DFT results

At the PBE level, PbSiC2 (R3m) ((0001) biaxial strain, ε = -3%) shows a volume of 13.7 Å^3/atom. At the PBEsol level, a freestanding sheet of NiO2 (nickel(IV) oxide) shows a computed band gap Eg of 1.33 eV.